Simulation summary

Formula & Symmetry & Case & Theory & Electron effective mass [m0] \\
\hline
Cd6S2SeTe3 & No. 8 & (001) plane strained biaxially by +2%, remaining dimensions unchanged & LDA & 0.05 \\